* orthorhombic ordered WS1.5Te0.5 (space group Pmn2_1), atomically thin sheet, 1-layer: HSE06@PBE (remark: doubtful) ionization energy 5.02 eV
* hexagonal ordered W0.5Mo0.5Te2 (space group P-6m2): PBE0@PBE calculated widest band gap in the vicinity of the Fermi level 1.803 eV, calculated highest occupied to lowest unoccupied eigenvalue gap 1.803 eV
* monoclinic AlGaBP3 (space group Pm): PW91 hole conductivity effective mass (directional harmonic mean) 0.279 m₀
* rhombohedral manganese(II) selenide (space group R-3m): GGA-PBEsol maximum atom-resolved spin moment 4.277 μB